Computed values

Crystal  Case  Method  Remark  Result
alpha-alumina  Cu interstitial  DD-RSH-CAM  further charges may be stable  emission bandwidth at 300 K for electron capture by a center of charge +2 0.93 eV
double perovskite Cs₂NaScF₆  vacancy on the Na sublattice  DD-RSH-CAM  further charges may be stable  (+1/0) defect level above the top of the valence band 3.11 eV; donor ionization energy (+1/0) 10.16 eV; acceptor ionization energy (0/-1) 3.48 eV; (0/-1) defect level below the bottom of the conduction band 9.78 eV